DFT results

compound & symmetry & system & functional & N(E) within ~0.4 eV of E$_{F}$ [states/eV per atom] \\
\hline
hexagonal YCuP & P6$_{3}$/mmc & Cu$_\text{P}$[0] defect, 24-site supercell & DFT-r2SCAN & 0.539 \\